Computed values

When a neutral vacancy on the tin sublattice in Mg₃CdSn₂O₈ in #12 (28-atom cell) is calculated with DSH, the computed highest occupied to lowest unoccupied eigenvalue gap is 2.201 eV, the total magnetization of the cell is 4 μB and the highest spin magnetic moment among all atomic sites is 0.855 μB.